DFT results

* C₁₆Cl₈N₂ (space group P1̄): HSE06+D3(BJ) conduction-band effective mass 4.44 m_0
* Ba₂BiI (space group P4/mmm): WC formation energy from the elements -1.50 eV/atom
* α-UB₂C: HISS calculated band-gap energy 0.00 eV [experimental value: UB2C (β, rhombohedral, R-3m): band gap 0 eV (a metal, no gap)]
* UCo₂Ge₂ (space group I4/mmm), +2.4% (001) biaxial strain: HSE total magnetic moment per atom 1.24 μ_B/atom
* Li2MgSnSe4 (space group I-4): DFT-LDA conduction-band effective mass 0.27 m_0
* ordered In₀.₆₂₅Ga₀.₃₇₅S (space group Pm): evGW@r2SCAN calculated band-gap energy 2.06 eV
* Cu4Zn5 (space group I4/mmm), -1% biaxial strain in the (001) plane: r²SCAN out-of-plane strain ε_⊥ for the (001) orientation 1.717 %
* Fe₆InGe (space group P4/mmm), shear strain of +4.5% between the [110] and [001] directions: HSE (remark: doubtful: it relaxed to a cell whose proportions differ from the given one's by over 8%) near-Fermi-level density of states (DOS, window half-width ≈ 0.2 eV) 0.420 states/eV per atom, spin polarisation in the vicinity of the Fermi level -49.73 %, largest on-site spin moment 3.175 Bohr magnetons, total energy per atom referenced to zero strain 8.490 meV/atom, shearing stress 4.350 GPa